Task: estimate the r2SCAN+rVV10 result for a full inhibitor layer of imidazole (bound by imidazole → C3H3N2* + ½ H2) on clean Ru(0001) (1.57 nm² cell, 4.4 molecules per nm²) (remark: this form may be reached only by further steps).
Answer: mean d_C-Ru at the adsorbate-surface interface 2.39 Å, mean d_N-Ru at the adsorbate-surface interface 2.18 Å, Bader charge of the largest adsorbed moiety of a molecule, averaged over the molecules -0.57 e and Δμ_z of the cell relative to the uninhibited surface, with z along the outward normal and positive meaning positive end outward 0.41 e Å